## amorphous InGaZnO4 of low density (4.75 g/cm³), O atom (bonded to 1 In and 3 Zn; 3.51 Å from the defect) at an O vacancy holding one H (charge -1; as H on metal; the missing O was bonded to 3 In; nearest metals In at 1.7 Å, In at 1.7 Å, In at 2.2 Å, Zn at 3.1 Å and Zn at 3.3 Å)
LAK on r2SCAN geometries results
remark: such values missed their lab check; a learned potential made the glass; it may ionize in a larger cell; metals trap two of the electrons, and in HSE06 such forms are almost never as stable as charge +1
oxygen-17 quadrupolar coupling C_Q: -1.71 MHz

## bare (010)-oriented β-Ga2O3 surface, C atom (bonded to H, 2 C and Hf) of intact adsorbed HfCp(NMe2)3, coverage = 0.73/nm2
PBEsol ΔSCF on r2SCAN+rVV10 geometries results
remark: its lab check passed, but had no case like this; the surface is metastable, as it has a lower form; partly dissociated, with a bond stretched by over 18%; a bond of the surface opens
C 1s core-level binding energy (CLBE, from the surface's pre-adsorption vacuum level, aligned to one measured peak): 289.50 eV